Formula  System  Functional  Remark  Result
free-standing HfO2 slab (parent phase: monoclinic P21/c, orientation: (011), cation layers: 3)  pristine surface  one-shot HSE06 on r2SCAN+rVV10 orbitals and geometries  not checked against measurements; the k-mesh can miss a band edge  ionization potential (IP) at the face with the higher vacuum level 7.93 eV; depth of the valence band maximum below the lower of the two surface vacuum levels 7.28 eV; E_vac − E_CBM at the surface with the higher vacuum level 2.87 eV; lower-vacuum-level-side electron affinity 2.22 eV; calculated bandgap energy (counting any surface states) 5.1 eV
gaseous TeO2(OH)2  name: dihydroxodioxotellurium  ωB97M-V without VV10//ωB97X-D3(BJ)  not checked against measurements  static electronic polarizability (α_xx + α_yy + α_zz)/3 7.78 Å3